Calculated properties

According to r2SCAN with HSE06 band edges, the Os/BP(110) interface (remark: this method failed a lab check: a barrier's change between two contacts on one III–V crystal; this method failed a lab check: a barrier's change between two nitrides or other such compounds on Si or Ge) has an electron barrier of 1.18 eV and a hole barrier of 0.77 eV.
At the r2SCAN+rVV10 with HSE06 band edges level, rhombohedral Cs2O(0001) covered by orthorhombic V3B4(112) (remark: this method failed a lab check: a barrier's change between two metals on one substrate) shows an electron barrier of 1.68 eV and a hole barrier of 0.59 eV.
At the r2SCAN with HSE06 band edges level, the TaSi2/AlN(0001) interface (remark: this method failed its lab check) shows an electron barrier of 2.50 eV and a hole barrier of 3.11 eV.
At the r2SCAN with HSE06 band edges level, the NiAs2/InGaP2(110) interface (remark: this method failed its lab check) shows an electron barrier of 0.78 eV and a hole barrier of 0.95 eV.